| compound | system | method | remark | binding energy of the Mo 3d5/2 photoemission line (zero at the Fermi level, calibrated using one measured line) [eV] | ΔBE(Mo 3d5/2) vs. the substrate peak [eV] | initial-state contribution to the substrate-referenced molybdenum 3d5/2 binding-energy shift [eV] | final-state (screening) contribution to the Mo 3d5/2 binding energy shift from the substrate line [eV] |
|---|---|---|---|---|---|---|---|
| bare Mo(110) | surface Mo atom (bonded to 10 Mo, and to 2 C of the adsorbate; 0.1 Å above the adsorbate-free surface's top heavy atom) beside reacted tricarbonyl(2,3-dimethylbutadiene)ruthenium (split into C8H10O2Ru (on Mo) and CO (on Mo)), coverage 0.89 per nm² | r2SCAN ΔSCF on r2SCAN+rVV10 geometries | its lab check passed, but had no case like this; other products may be lower | 227.66 | -0.23 | -0.26 | 0.03 |